bare (0001)-oriented cobalt surface, surface Co atom (bonded to 9 Co, and to N and C of the adsorbate; 0.2 Å above the adsorbate-free surface's top heavy atom) beside the adsorbed product of the step NMe2* → MeN=CH2* + H* (earlier: NMe2 is adsorbed alone), coverage 1.19 per nm² by r2SCAN on r2SCAN+rVV10 geometries (remark: the product may have lower forms) -> ground-state QTAIM charge of Co 0.14 e, Bader charge of Co with the core hole (hole charge included) 0.05 e, Co atomic spin moment (ground state) 1.47 μ_B, local spin moment of Co in the presence of the core hole 0.32 μ_B